Simulation summary

When Ni_{C} in C [Fd-3m] (charge -2, spin 1, about C3v symmetry, nucleus: C with 3 C at 1.48 Å and 1 Ni at 1.77 Å, 1.77 Å from the atom with the most spin) is calculated with r2SCAN on HSE06 geometries, the net spin within the atom's Voronoi cell is 0.015 electrons.

When Mo_{Ga} in monoclinic Ga2O3 (charge +2, spin 1/2, on the Ga site with 6 O at a mean 2.00 Å, about Cs symmetry, nucleus: Mo with 6 O at 1.90 to 2.09 Å, part of the defect and with the most spin) is calculated with r2SCAN on HSE06 geometries, the net spin within the atom's Voronoi cell is 0.808 electrons.

When Rh_{Zr} in monoclinic O2Zr (charge +2, spin 3/2, about C1 symmetry, nucleus: Rh with 6 O at 1.83 to 2.13 Å, part of the defect and with the most spin) is calculated with r2SCAN on HSE06 geometries (remark: a lower, rearranged state exists), the net spin within the atom's Voronoi cell is 1.109 electrons.

When the La_{Hf}–Si_{Hf} complex in ferroelectric orthorhombic HfO2 (charge 0, spin 1/2, about C1 symmetry, nucleus: Si with 4 O at 1.66 to 1.70 Å, part of the defect, 3.01 Å from the atom with the most spin) is calculated with PBEsol on HSE06 geometries (remark: a lower, rearranged state exists; the electron may be partly the host's own), the net spin within the atom's Voronoi cell is -0.001 electrons.

When Ni_{Mg} in MgO [Fm-3m] (charge +1, spin 1/2, about D4h symmetry, nucleus: Ni with 6 O at 1.94 to 2.13 Å, part of the defect and with the most spin) is calculated with PBEsol on HSE06 geometries, the net spin within the atom's Voronoi cell is 0.734 electrons.

When the S_{Si}–F_{i} complex in diamond cubic Si (charge 0, spin 1/2, about Cs symmetry, nucleus: Si with 1 S at 2.31 Å and 3 Si at 2.33 to 2.36 Å, 3.96 Å from the atom with the most spin) is calculated with r2SCAN on HSE06 geometries (remark: probably depends on the cell's size; sensitive to the k-mesh), the net spin within the atom's Voronoi cell is 0.060 electrons.

We ran PBEsol on HSE06 geometries on the Mg_{Si}–Mg_{Si} complex in 4H-CSi (4H polytype, charge 0, spin 2, on the hexagonal site of Si and the quasi-cubic site of Si, about C1 symmetry, nucleus: Si with 4 C at 1.82 to 1.89 Å, 1.82 Å from the atom with the most spin) (remark: a state with opposed spins is lower; the ground state is unsure) and found that its net spin within the atom's Voronoi cell is 0.021 electrons.

We ran DD-PBE0 on HSE06 geometries on Al on Sn's site next to Al on Sn's site in rutile SnO2 [P42/mnm] (charge -1, spin 1/2, about Cs symmetry, nucleus: Sn with 6 O at 2.04 to 2.21 Å, 2.21 Å from the atom with the most spin) and found that its net spin within the atom's Voronoi cell is -0.006 electrons.